{"formula": "amorphous GaZnO_x (Ga/Zn = 5/1)", "case": "O atom (neighbours Ga at 1.82 Å (which has 4 O), Ga at 1.85 Å (4 O), Ga at 1.95 Å (5 O)), melt-quench model no. 1, without defects", "xc": "HSE06 ΔSCF on r2SCAN geometries", "remark": "not checked against measurements; a learned potential made the glass", "core-level O 1s binding-energy shift (relative to its element's mean in the defect-free film) [eV]": 0.70}